DFT results

At the r2SCAN+rVV10 shifted to the HSE06 gap level, Cs5H2F3 (C2/m) shows a direct-transition absorption onset at α = 1 × 10⁴ cm⁻¹ of 4.50 eV, a theoretical E_onset − E_g of 0.21 eV, a direct-transition absorption onset at α = 10 × 10⁴ cm⁻¹ of 4.69 eV, a direct-transition absorption coefficient α(589 nm) of 0.00 per μm and a limiting efficiency of a 0.5-micrometre-thick solar cell based on the direct absorption spectrum of 0.0 %.
At the r2SCAN shifted to the HSE06 gap level, AgInP2O7 (silver indium pyrophosphate) (P2_1/c) shows a direct-transition absorption onset at α = 1 × 10⁴ cm⁻¹ of 5.57 eV, a theoretical E_onset − E_g of 1.08 eV, a direct-transition absorption onset at α = 10 × 10⁴ cm⁻¹ of 7.23 eV, a direct-transition absorption coefficient α(589 nm) of 0.00 per μm and a limiting efficiency of a 0.5-micrometre-thick solar cell based on the direct absorption spectrum of 0.0 %.
At the r2SCAN+rVV10 shifted to the HSE06 gap level, C12H16O7 (P-1) shows a direct-transition absorption onset at α = 1 × 10⁴ cm⁻¹ of 5.15 eV, a theoretical E_onset − E_g of 0.03 eV, a direct-transition absorption onset at α = 10 × 10⁴ cm⁻¹ of 6.35 eV, a direct-transition absorption coefficient α(589 nm) of 0.00 per μm and a limiting efficiency of a 0.5-micrometre-thick solar cell based on the direct absorption spectrum of 0.0 %.
According to r2SCAN+rVV10 shifted to the HSE06 gap, RbAgPS3 (C2/m) has a direct-transition absorption onset at α = 1 × 10⁴ cm⁻¹ of 2.80 eV, a theoretical E_onset − E_g of 0.09 eV, a direct-transition absorption onset at α = 10 × 10⁴ cm⁻¹ of 3.87 eV, a direct-transition absorption coefficient α(589 nm) of 0.00 per μm and a limiting efficiency of a 0.5-micrometre-thick solar cell based on the direct absorption spectrum of 6.5 %.